compound & space group & method & mean distance d$_{avg}$ of the 12 nearest atoms from the Ir site [angstrom] \\
\hline
IrCo & C2/m & DFT (PBE) & 2.630 \\
IrCu5 & C2/m & DFT (PBEsol) & 2.580 \\
monoclinic Al$_{6}$Cu$_{4}$IrRu & #10 & DFT (PBEsol) & 2.647 \\